interstitial H in amorphous In-Zn oxide (In:Zn = 1:2) (156-atom sample no. 4) was studied in r²SCAN (remark: a learned potential made the glass; not checked against measurements; the RPA puts such levels lower in energy; the trap may ionise in a larger cell), where its (+1/-1) charge transition level below the conduction band minimum, between the most stable site of each charge state equals -0.96 eV. A C atom (bonded to 3 H and Si; one of 3 alike) of intact adsorbed SiMe3(OMe) on clean Rh(111) (at a coverage of 1.01/nm²) was studied in RPBE ΔSCF on r2SCAN+rVV10 geometries (remark: not checked against measurements), where its core-level C 1s binding-energy shift (relative to C bonded to 3 H and Si in gaseous SiMe3(OMe), after adding the adsorbate-free surface's work function) equals -0.96 eV. Within r²SCAN, an O atom (neighbours Zn at 1.92 Å (which has 4 O), Zn at 1.98 Å (4 O), In at 2.06 Å (5 O); 2.48 Å from the defect) at interstitial H (charge 0; as H on metal; nearest metals Zn at 1.7 Å, Zn at 1.7 Å, Zn at 2.4 Å, Zn at 2.5 Å and Zn at 2.9 Å) in amorphous In-Zn oxide (In:Zn = 1:5) (remark: a learned potential made the glass; the structure isn't a minimum in HSE06; this form is never the stable one in HSE06) is found to have a ¹⁷O Fermi contact term of -29.3 MHz, a ¹⁷O hyperfine tensor eigenvalue closest to zero of -8.9 MHz, a principal ¹⁷O hyperfine coupling constant of intermediate magnitude of -9.3 MHz and a principal ¹⁷O HFCC (largest in magnitude) of -69.7 MHz. Within r²SCAN, Tl interstitial in hydrogenated amorphous silicon nitride (a-SiN:H, 20 at.% H) (defect charge +1, ensemble average over cells) (remark: the glass is a bond-switching model) is found to have an atoms-in-molecules charge of Tl at the migration TS of 0.64 e, a net spin moment at the migration saddle point of 0 Bohr magnetons, a nearest-neighbour distance of Tl at the migration saddle point of 2.24 angstrom and a transition-state strain energy of the glass matrix for migration of 1.46 eV.